Calculated properties

compound  case  theory  closest Pt-Mo separation at the solute atom [Å]  net atomic charge of the Pt solute (Bader) [e]  volume of the Voronoi polyhedron around the Pt solute [Å³]
Pt solute at the Σ13 (510)/[001] symmetrical tilt grain boundary of bcc Mo  most energetically favourable site, 1 impurity atom per 0.76 nm²  r2SCAN meta-GGA  2.86  -1.15  19.1